tetragonal CaPRu(0 0 1) slab (P4/nmm, tetragonal) by PET-MAD -> transition-state energy for splitting N2 by a learned potential, which relaxed the structures 1.32 eV, adsorption energy of whole N2 by a learned potential, which relaxed the structures -0.36 eV, energy of N2's fragments side by side by a learned potential, which relaxed the structures 0.22 eV